## CHf2N2Ti (space group P-3m1, #164), in the Hf2ZrCN2 lattice
TPSS results
DOS within ~0.2 eV of EF: 0.368 states/eV per atom

## Li2AuGe (space group F-43m)
DFT (PBEsol) results
DOS within ~0.2 eV of EF: 0.255 states/eV per atom
average vF: 9.845 10⁵ m/s

## tungsten titanium oxide (WTiO4) (space group Cmmm, #65)
DFT (r2SCAN) results
DOS within ~0.2 eV of EF: 0.631 states/eV per atom

## SiPb (space group I-4m2), on the lattice of SiSn
RPBE results
DOS within ~0.2 eV of EF: 0.402 states/eV per atom
average vF: 12.87 10⁵ m/s

## ZrSnSe4, sheet
DFT-LDA results
DOS within ~0.2 eV of EF: 0.204 states/eV per atom

## magnesium copper selenide (Mg4CuSe5) (space group I4/mmm, #139), +1.5% equibiaxial strain in (001)
RPBE results
DOS within ~0.2 eV of EF: 0.327 states/eV per atom

## barium copper ruthenium arsenide (BaCuRuAs2) (space group I-4m2, #119)
DFT (PBE) results
DOS within ~0.2 eV of EF: 0.739 states/eV per atom

## infinite-layer CaFeO2 (space group P4/mmm, #123), in the CaCuO2 lattice
RPBE results
DOS within ~0.2 eV of EF: 0.442 states/eV per atom
average vF: 3.382 10⁵ m/s
spin polarisation of the electronic states near the Fermi level: -67.66 %
highest spin moment of any atom: 2.784 Bohr magnetons

## InSScSi (space group P3m1, #156)
vdW-DF-cx results
remark: doubtful
DOS within ~0.2 eV of EF: 0.196 states/eV per atom

## GeMgP2 (space group R-3m, #166)
r2SCAN+D3(BJ) results
DOS within ~0.2 eV of EF: 0.428 states/eV per atom
average vF: 5.778 10⁵ m/s

## Hf2Ti2VN5 (space group I4/mmm), at 4 GPa
DFT (PBEsol) results
DOS within ~0.2 eV of EF: 0.472 states/eV per atom

## BBi2In (space group R3m, #160)
r2SCAN+D3(BJ) results
DOS within ~0.2 eV of EF: 0.492 states/eV per atom
average vF: 6.669 10⁵ m/s